Computed values

Neutral $\mathrm{H_{i}}$ in Cu (27-atom supercell, referenced to the pure elements) was studied in SevenNet-0 (machine-learned potential), where its defect formation energy equals 0.42 eV.
GeSiN$_{2}$O(010) [Cm] (6.0 Å thick film) was studied in RPBE, where its ionization energy equals 6.26 eV.
Within PBEsol, a (111)-oriented surface of cubic diamond (C) (hydrogen-terminated film, 4.1 Å thick) is found to have an electron affinity of 1.03 eV.
Within r²SCAN, In$_{2}$B$_{2}$AlSb$_{5}$ [C222$_{1}$] is found to have a volume of 26.6 Å³/atom.